First-principles data

- N_O in amorphous In-Zn oxide (In:Zn = 1:1), O site originally coordinated by three Zn (1.92, 1.96, 2.04 Å) and one In (2.21 Å), E<sub>F</sub> at the CBM, referenced to ½N<sub>2</sub> and ½O<sub>2</sub>: HSE06 hybrid DFT (remark: a learned potential made the glass; not checked against measurements, and a related check on crystals missed; a single hole may be bound too weakly; one site in one model) charged-state formation energy (q = 0) 4.71 eV
- CH<sub>2</sub>C/Mo(111): RPBE//rev-vdW-DF2 (remark: the same calculation in rev-vdW-DF2 missed its lab check) E<sub>f</sub> (vs. CH<sub>4</sub>(g), H<sub>2</sub>(g)) 2.09 eV
- F interstitial in amorphous In-Ga-Zn-O (In:Ga:Zn = 5:1:6), fluoride site at q = -1, bond lengths F–In 2.09 Å and F–Zn 2.09 Å, E<sub>F</sub> at the CBM, referenced to ½F<sub>2</sub>: DD-PBE0 (remark: a learned potential made the glass; not checked against measurements; one site in one model) charged-state formation energy (q = -1) -3.34 eV
- CHOH adsorbed on the Ru(0001) surface with 1.3 preadsorbed EtCp ligands per nm², surface cell area 1.59 nm²: rev-vdW-DF2 (remark: this method missed its lab check on clean surfaces; an adsorbed state may be short-lived) formation energy E<sub>f</sub> with respect to gaseous CH<sub>4</sub>, H<sub>2</sub>O and H<sub>2</sub> 1.27 eV
- F_O in amorphous In-Ga oxide (In:Ga = 1:2), O site, d(O–Ga) = 1.89, 2.10 Å and d(O–In) = 2.21, 2.24 Å in the defect-free cell, E<sub>F</sub> = E<sub>CBM</sub>, chemical potentials from ½F<sub>2</sub> and ½O<sub>2</sub>: HISS (remark: a learned potential made the glass; not checked against measurements; one site in one model; includes a lasting rearrangement of the glass) charged-state formation energy (q = -1) 0.04 eV
- SiH3SiH2 adsorbed on Si-terminated tetragonal MoSi2(112): optB88-vdW//rev-vdW-DF2 (remark: the same calculation in rev-vdW-DF2 missed its lab check) E<sub>f</sub> (vs. SiH<sub>4</sub>(g), H<sub>2</sub>(g)) -0.94 eV
- interstitial F in amorphous Ga-Zn-O with an Ga/Zn atomic ratio of 2/1, fluoride site in the -1 state, F bound to 2 Ga (1.84, 2.22 Å), E<sub>F</sub> at the CB edge, ref. ½F<sub>2</sub>: HISS (remark: a learned potential made the glass; not checked against measurements; one site in one model) charged-state formation energy (q = -1) -3.87 eV
- Cl on O's site in amorphous In-Ga-Zn oxide (In:Ga:Zn = 2:3:1), at an O site originally bonded to Ga at 1.86 Å, Zn at 2.05 Å, In at 2.10 Å, In at 2.30 Å, Fermi level at the conduction band minimum, against ½Cl2 and ½O2: HSE06 hybrid DFT (remark: a learned potential made the glass; not checked against measurements; one site in one model; the ion has left its site, so it's more like an interstitial near a neutral vacancy) charged-state formation energy (q = -1) 3.29 eV